| crystal | system | functional | remark | result |
|---|---|---|---|---|
| (101) face of α-cristobalite (SiO₂) bearing 4.9 single silanols (≡Si–OH) per square nanometre | reaction O-SiH2(NMe2)* + H2O → O-SiH2(OH)* + HNMe2 (co-reactant's ligand exchange; following O-H* + SiH2(NMe2)2 → O-SiH2(NMe2)* + HNMe2; the grafted Si is bonded to one O of the surface), in-plane supercell area of 1.63 nm² | transition-state theory on rev-vdW-DF2//r2SCAN+rVV10 | r2SCAN+rVV10 missed its lab check on barriers | log10 of the number of barrier crossings per second per free site from the gas at 1 Torr and 100 °C 1.3; log10 of the number of barrier crossings per second per free site from the gas at 1 Torr and 200 °C 1.2; log10 of the number of barrier crossings per second per free site from the gas at 1 Torr and 300 °C 1.1; log10 of the number of barrier crossings per second per free site from the gas at 1 Torr and 400 °C 1.0; log10 of the first-order rate constant in s⁻¹ for barrier crossing from the adsorbed state at 100 °C 4.2; log10 of the first-order rate constant in s⁻¹ for barrier crossing from the adsorbed state at 200 °C 5.7 |
| otherwise adsorbate-free β2(2×4) GaAs(001) | reaction AsH3(g) + Cl* → AsH2* + HCl(g) (exchange with a surface group; the molecule's H atom bonds to the surface group's Cl atom, and the rest of the molecule stays on the surface) at a surface Ga atom at the trench's edge, adjacent As-H group, surface supercell of 2.55 nm² | transition-state theory on HSE06-D3(BJ)//r2SCAN+rVV10 | not checked against measurements | log10 of the number of barrier crossings per second per free site from the gas at 1 Torr, 400 °C -4.8; log10 of the number of barrier crossings per second per free site from the gas at 1 Torr, 550 °C -3.3; log10 of the number of barrier crossings per second per free site from the gas at 1 Torr, 700 °C -2.2; log₁₀ of the first-order rate constant for reaction from the adsorbed state, in s⁻¹, at 400 °C -0.9; log₁₀ of the first-order rate constant for reaction from the adsorbed state, in s⁻¹, at 550 °C 1.7; log₁₀ of the first-order rate constant for reaction from the adsorbed state, in s⁻¹, at 700 °C 3.4 |